Task: estimate the r2SCAN+rVV10//rev-vdW-DF2 result for HCOOH* decomposition to CHOH* + O* over Ru(10-15) in the presence of coadsorbed ethylcyclopentadienyl (EtCp) at 1.8 nm⁻² (1.69 nm² cell) (remark: the same calculation in rev-vdW-DF2 missed its lab check on clean surfaces' barriers; the clean surface was searched harder than the layer; the clean surface's cell may differ in width).
Answer: E_TS(covered) − E_TS(clean), both relative to the gas phase 0.11 eV

Q: What does optB88-vdW//rev-vdW-DF2 give for dissociation of adsorbed Ir(acac)(CO)2 into Ir(CO)2* and acac* on iridium(111) bearing a CO precoverage of 5.6 nm⁻² (1.61 nm² cell, acac: acetylacetonate) (remark: the same calculation in rev-vdW-DF2 missed its lab check on clean surfaces' barriers; DFT didn't follow the whole path; it binds differently on the clean surface)?
A: The E_TS(covered) − E_TS(clean), both relative to the gas phase is 0.67 eV.

Q: What does r2SCAN+rVV10//rev-vdW-DF2 give for the reaction SiH3CH3* → CH3* + SiH3* on Co/Si-terminated CoSi(100) precovered with 6.8 CH3 per nm² (1.17 nm² cell) (remark: the same calculation in rev-vdW-DF2 missed its lab check on clean surfaces' barriers; the layer rearranges into a higher form than its reference, and a lower one may exist; the clean surface was searched harder than the layer; the slab's lower magnetic state isn't used; the clean surface's value is doubtful)?
A: The E_TS(covered) − E_TS(clean), both relative to the gas phase is 1.41 eV.

Task: estimate the r2SCAN+rVV10//rev-vdW-DF2 result for the reaction Rh(acac)(cod)* + O* → Rh(cyclo[CCH2CH2CHCHCH2CH2CH])(acac)* + OH* on Rh(211) precovered with 7.9 O per nm² (1.78 nm² cell, acac: acetylacetonate, cod: 1,5-cyclooctadiene) (remark: the same calculation in rev-vdW-DF2 missed its lab check on clean surfaces' barriers; the barrier may be too high, as the path starts above the reactants' lowest state; the layer rearranges into a higher form than its reference, and a lower one may exist; the clean surface was searched harder than the layer; the slab's lower magnetic state isn't used; it binds differently on the clean surface; the clean surface's cell may differ in width).
Answer: E_TS(covered) − E_TS(clean), both relative to the gas phase 3.72 eV

Task: estimate the r2SCAN+rVV10//rev-vdW-DF2 result for the reaction Al(CH3)2Cl* → Al(CH3)2* + Cl* on Al-terminated θ-CuAl2(001) precovered with 2.2 dmap per nm² (1.83 nm² cell, dmap: 1-dimethylamino-2-propoxide) (remark: the same calculation in rev-vdW-DF2 missed its lab check on clean surfaces' barriers; the surface itself rearranges; getting through the layer probably has a higher barrier; it binds differently on the clean surface; the clean surface's cell may differ in width).
Answer: E_TS(covered) − E_TS(clean), both relative to the gas phase 0.07 eV

Task: estimate the r2SCAN+rVV10//rev-vdW-DF2 result for the reaction Co(acac)2* → Co(acac)* + acac* on Si-terminated CoSi2(111) precovered with 2.7 acac per nm² (1.49 nm² cell, acac: acetylacetonate) (remark: the same calculation in rev-vdW-DF2 missed its lab check on clean surfaces' barriers; the barrier may be far too high, as the path may not begin at the reactant's lowest pose; the layer rearranges into a higher form than its reference, and a lower one may exist; the search may have missed a lower arrangement of the layer; may be bound too weakly, as this method favours another spin; it binds differently on the clean surface).
Answer: E_TS(covered) − E_TS(clean), both relative to the gas phase 2.36 eV

Q: What does r2SCAN+rVV10//rev-vdW-DF2 give for the decomposition Mo((CH3)3CN)2(N(CH3)2)2(a) → Mo(CH3C(CH2)(CH3)N)((CH3)3CN)(N(CH3)2)2(a) + H(a) on pre-covered Mo(321), 9.0 NH nm⁻² (1.67 nm² cell) (remark: the same calculation in rev-vdW-DF2 missed its lab check on clean surfaces' barriers; the barrier may be far too high, as the path may not begin at the reactant's lowest pose; the search may have missed a lower arrangement of the layer; the clean surface was searched harder than the layer; it binds differently on the clean surface)?
A: The E_TS(covered) − E_TS(clean), both relative to the gas phase is 4.60 eV.